DFT results

[r2SCAN+rVV10 shifted to the HSE06 gap] Rb2AgLuI6 (Fm-3m): photon energy at which the direct absorption coefficient reaches 10 μm⁻¹ = 4.19 eV, direct-transition absorption coefficient α(589 nm) = 0.00 per μm, ideal solar conversion efficiency of a 0.5 micron thick PV cell without phonon-assisted absorption = 0.6 %
[r²SCAN] Zr5Si3Sb (P6_3/mcm), Mössbauer signal from 121Sb nuclei: isomer shift (IS) at the Sb site relative to InSb = 0.77 mm/s, quadrupolar coupling constant at the Sb nucleus = -12.02 mm/s, zz component of the Sb electric-field-gradient tensor in its principal axis system = 27.4 ×10²¹ V/m², EFG asymmetry parameter η at the Sb site = 0.00
[r2SCAN+rVV10] BaI2 (P-62m): in-plane (ab) hole effective mass = 2.0 m₀, c-axis hole effective mass = 1.4 m₀
[r²SCAN] Bi2TeO6 (P2_1/c): number of electrons in occupied 5p states per Te atom = 1.2, normalized first moment of the occupied Te 5p projected density of states about the VBM = -5.01 eV, number of electrons in occupied 2p states per O atom = 5.0, normalized first moment of the occupied O 2p projected density of states about the VBM = -2.15 eV